{"compound": "Hf₃Co₂Ga₄", "space_group": "P-6, hexagonal", "system": "tin on the gallium site (9-fold site), 8.33% Sn-doped", "method": "vdW-DF2", "density of states within about 0.4 eV of the Fermi level [states/eV per atom]": 0.485}
{"compound": "Mo₃Cr", "space_group": "Pm-3n, cubic", "system": "neutral molybdenum vacancy defect, 32 atoms/cell", "method": "r2SCAN+SOC", "density of states within about 0.4 eV of the Fermi level [states/eV per atom]": 0.749}
{"compound": "NbV₃Te₈", "space_group": "R-3m, rhombohedral", "method": "r2SCAN+D3(BJ)", "density of states within about 0.4 eV of the Fermi level [states/eV per atom]": 0.590, "spin polarisation near the Fermi level [%]": 48.18, "largest spin moment on one atom [μB]": 1.692}
{"compound": "Si5C", "space_group": "Cmc21", "system": "neutral C vacancy, 60-atom cell", "method": "DFT (LDA)", "density of states within about 0.4 eV of the Fermi level [states/eV per atom]": 0.085}
{"compound": "Ge₃Bi₂S₆", "space_group": "Cm, monoclinic", "system": "arsenic on the sulfur site (site 3 of 6), substituted fraction x = 1/18", "method": "hybrid DFT (HSE06)", "density of states within about 0.4 eV of the Fermi level [states/eV per atom]": 0.128}
{"compound": "YPt₂B₂C (yttrium platinum borocarbide)", "space_group": "I4/mmm, tetragonal", "method": "vdW-DF2", "density of states within about 0.4 eV of the Fermi level [states/eV per atom]": 0.333}
{"compound": "CuHf2Bi3", "space_group": "P-4m2", "system": "neutral Bi vacancy (5-fold site), 24-atom cell", "method": "r2SCAN+SOC", "density of states within about 0.4 eV of the Fermi level [states/eV per atom]": 0.499}
{"compound": "Ca₃Ag₆Sn₄Si₂", "space_group": "C2/m, monoclinic", "method": "HISS", "density of states within about 0.4 eV of the Fermi level [states/eV per atom]": 0.275}
{"compound": "CaMg₆Y", "space_group": "P4/mmm, tetragonal", "system": "zinc on the magnesium site (site 1 of 2), substituted fraction x = 1/24", "method": "DFT (r2SCAN)", "density of states within about 0.4 eV of the Fermi level [states/eV per atom]": 0.680}
{"compound": "IrO₂ (iridium(IV) oxide)", "space_group": "P4₂/mnm, tetragonal", "system": "selenium on the iridium site, 12.5% Se-doped", "method": "optB86b-vdW", "density of states within about 0.4 eV of the Fermi level [states/eV per atom]": 0.473}
{"compound": "Sr₂AgCu₃P₄", "space_group": "P-4m2, tetragonal", "method": "DFT-PBEsol", "density of states within about 0.4 eV of the Fermi level [states/eV per atom]": 0.335}
{"compound": "ordered In₀.₅Al₀.₅S", "space_group": "I4/mcm, tetragonal", "system": "neutral sulfur vacancy defect, 32 atoms/cell", "method": "DFT (LDA)", "density of states within about 0.4 eV of the Fermi level [states/eV per atom]": 0.149}
{"compound": "ordered Zr₁.₅Ti₀.₅B", "space_group": "Cm, monoclinic", "method": "DFT-PBEsol", "density of states within about 0.4 eV of the Fermi level [states/eV per atom]": 0.806, "shear modulus (Hill average) [GPa]": 75.42, "Young's modulus (Hill average) [GPa]": 190.6, "highest zone-centre vibration of the computed cell [cm⁻¹]": 655.2, "energy of mixing from Zr2B and Ti2B in the C2/m structure [meV/atom]": 36.37, "Poisson's ratio (Hill average)": 0.263}
{"compound": "W₂RhAl₅", "space_group": "P4/mmm, tetragonal", "method": "DFT-PBEsol", "density of states within about 0.4 eV of the Fermi level [states/eV per atom]": 0.608}
{"compound": "PtZn₂Al", "space_group": "P6₃/mmc, hexagonal", "system": "tin on the aluminum site, substituted fraction x = 1/8", "method": "GAM", "density of states within about 0.4 eV of the Fermi level [states/eV per atom]": 0.240}
{"compound": "Sc₄Rh₂CoPd", "space_group": "R-3m, rhombohedral", "method": "r2SCAN+rVV10", "remark": "doubtful: a missing or small moment may come from starting with too little spin, or none", "density of states within about 0.4 eV of the Fermi level [states/eV per atom]": 0.553}
{"compound": "Mg₂FePd₉", "space_group": "P4/mmm, tetragonal", "system": "neutral iron antisite on the palladium site (site 1 of 4), 48 atoms/cell", "method": "DFT-PBEsol", "density of states within about 0.4 eV of the Fermi level [states/eV per atom]": 0.836, "spin polarisation near the Fermi level [%]": -13.44, "net spin moment of the cell [μB]": 18.93, "largest spin moment on one atom [μB]": 3.154}
{"compound": "CaAgF₄", "space_group": "I4/mcm, tetragonal", "method": "AM05", "remark": "doubtful: the average over energy may be far from the value at the Fermi level itself, and can even change the other way", "density of states within about 0.4 eV of the Fermi level [states/eV per atom]": 0.441}
{"compound": "Mg₄GaSn", "space_group": "P4/mmm, tetragonal", "method": "hybrid DFT (HSE06)", "density of states within about 0.4 eV of the Fermi level [states/eV per atom]": 0.300}
{"compound": "CoCuAl₄", "space_group": "P3m1, trigonal", "system": "gallium on the aluminum site (next to 9 Al and 3 Cu), substituted fraction x = 1/16", "method": "DFT (r2SCAN)", "density of states within about 0.4 eV of the Fermi level [states/eV per atom]": 0.395, "spin polarisation near the Fermi level [%]": -22.60, "net spin moment of the cell [μB]": 3.645, "largest spin moment on one atom [μB]": 1.048}
{"compound": "CsCl-type RhIn", "space_group": "Pm-3m, cubic", "system": "hafnium on the rhodium site, substituted fraction x = 1/16", "method": "hybrid DFT (HSE06)", "density of states within about 0.4 eV of the Fermi level [states/eV per atom]": 0.396}
{"compound": "Ba3Ti4O9", "space_group": "R-3m", "method": "SCAN", "density of states within about 0.4 eV of the Fermi level [states/eV per atom]": 0.332, "spin polarisation near the Fermi level [%]": 57.17, "largest spin moment on one atom [μB]": 0.847}
{"compound": "LaPdZn", "space_group": "Pnma, orthorhombic", "method": "DFT-PBEsol", "density of states within about 0.4 eV of the Fermi level [states/eV per atom]": 0.657}
{"compound": "YCu₄P₂", "space_group": "P4₂/mnm, tetragonal", "method": "hybrid DFT (HSE06)", "density of states within about 0.4 eV of the Fermi level [states/eV per atom]": 0.214}